Calculated properties

a-InGaZnO₄ cooled at a rate of 3 × 10¹² K/s, In atom (bonded to 5 O; to 6 O without the defect; 2.75 Å from the defect) at interstitial H (charge -1; as a hydroxyl; nearest metals Ga at 2.4 Å, Ga at 2.4 Å, In at 2.6 Å, In at 2.7 Å and In at 2.9 Å)
functional: LAK on r2SCAN geometries
remark: such values missed their lab check, which had only other elements; a learned potential made the glass; metals trap two of the electrons, and in HSE06 such forms are almost never as stable as charge +1
C_Q(¹¹⁵In): 380 MHz